Computed values

[r2SCAN] CsBr₂ (No. 12) (remark: without LO-TO splitting): top zone-centre optical mode = 217 cm-1
[PBEsol] YAu₄Ag₂ (No. 139): elastic constant C33 = 210.2 GPa, elastic constant C44 = 19.20 GPa, Poisson's ratio (Voigt–Reuss–Hill average) = 0.394, longitudinal acoustic velocity (polycrystalline average) = 3.493 km/s, polycrystalline transverse sound velocity = 1.463 km/s, Debye temperature from elastic wave velocities = 185.4 K
[HSE06] MgLuNO (No. 26), on the lattice of MgLaNO: calculated bandgap = 2.56 eV
[GFN1-xTB (tight binding)] VTiCN (No. 160): lowest zone-centre optic mode frequency (negative when imaginary) = 185.8 cm-1